Computed values

Crystal; Space group; Case; Method; Remark; Result
anatase TiO2; I41/amd; vanadium (V, which isn't a vacancy) on Ti's site, charge 0, spin 1/2, about Cs symmetry, nucleus: Ti with 6 O at 1.90 to 1.99 Å, 3.77 Å from the atom with the most spin, mean of 2 alike; PBEsol on HSE06 geometries; hardly checked against measurements for such a metal; "⁴⁷Ti Fermi contact term a_iso 0.37 MHz; dipolar hyperfine constant T for ⁴⁷Ti (A∥ = a_iso + 2T) -0.38 MHz"
monoclinic ZrO2; P21/c; F on O's site next to Ti on Zr's site, charge -1, spin 1, on the O site with 3 Zr at a mean 2.09 Å, about C1 symmetry, nucleus: Ti with 6 O at 2.14 to 2.29 Å and 1 F at 2.20 Å, part of the defect and with the most spin; HSE06 hybrid DFT; "transition-metal guests' couplings missed their lab check; much of the isotropic part may be the PAW potential's error; the orbital term is left out, and may be large"; ⁴⁷Ti Fermi contact term a_iso 40.6 MHz